{"formula": "ordered ZnSe0.8Te0.2(1 0 0)", "sg": "I-4m2, no. 119", "case": "8.3 Å film", "xc": "LDA", "EA [eV]": 3.89}
{"formula": "CaPbTe2", "sg": "R-3m", "case": "(11-20) surface, 6.8 Å film", "xc": "PBE0@PBE", "EA [eV]": 3.16}